## SrMo2As2 (I4/mmm, No. 139)
r2SCAN results
γ (most stable face and termination): 0.68 J/m²
work function of the most stable termination of the lowest-energy surface: 1.96 eV